Calculated properties

With HISS, we obtain for S on Si's site near the interface of SiO2 on Si(001) (model 3) (Si side of interface 1, d = 3.7 Å) (remark: one site in one model; shallow levels aren't counted) a thermodynamically stable charge state with the Fermi level at the Si valence band maximum of 1 e and a thermodynamically stable charge state for EF at the Si CBM of 0.00 e.

Calculations on a near-interface V_O–H complex for HfO2/SiO2 on Si(001) in model 2 (2.6 Å from the upper (001) face of Si, interface 1, into amorphous SiO2) with TASK (remark: one site in one model; shallow levels aren't counted) yield a thermodynamically stable charge state with the Fermi level at the Si valence band maximum of 1 e and a thermodynamically stable charge state for EF at the Si CBM of -1 e.